{"compound": "cubic Zr2PbBaO6", "space_group": "Fm-3m", "method": "SCAN", "remark": "doubtful", "directionally averaged hole effective mass (harmonic mean) [m_0]": 1.579}